Simulation summary

Crystal & Case & Method & Remark & A(¹¹⁹Sn) principal value (smallest in magnitude) [MHz] & Intermediate-magnitude principal component of the tin-119 hyperfine interaction [MHz] & Principal ¹¹⁹Sn hyperfine coupling constant of largest magnitude [MHz] \\
\hline
rutile O$_2$Sn & $\mathrm{Mn_{Sn}}$, charge +1, spin 2, about C2v symmetry, nucleus: Sn with 6 O at 2.02 to 2.25 Å, 3.94 Å from the atom with the most spin, mean of 2 alike & HSE06 & the isotropic part lacks core polarization & 19.0 & 20.4 & 22.6 \\